Computed values

PBEsol run on Cu2ZnGeTe4 (I-42m), wavelength: 250, thickness: 10 finished: reflectance (250 nm) = 42 %, LSPR quality factor −ε′/ε″ (λ = 250 nm) = 0.039, CIELAB lightness = 67, colour coordinate a* = -3, CIE 1976 colour parameter b* = -1, C*ab = 3
PBEsol run on stannite-type SnHgCu2Te4, wavelength: 250, thickness: 10 finished: reflectance (250 nm) = 40 %, LSPR quality factor −ε′/ε″ (λ = 250 nm) = 0.075, CIELAB lightness = 67, colour coordinate a* = 2, CIE 1976 colour parameter b* = -5, C*ab = 5